Calculated properties

[scalar-relativistic r2SCAN] isolated neutral Os–Tl diatomic system, minimum-energy electronic state among those found: highest occupied molecular orbital (HOMO) energy at r = 1.6 Å = -4.72 eV, highest occupied molecular orbital (HOMO) energy at r = 1.8 Å = -4.62 eV, highest occupied molecular orbital (HOMO) energy at r = 2 Å = -4.00 eV, highest occupied molecular orbital (HOMO) energy at r = 2.2 Å = -4.60 eV, highest occupied molecular orbital (HOMO) energy at r = 2.4 Å = -4.68 eV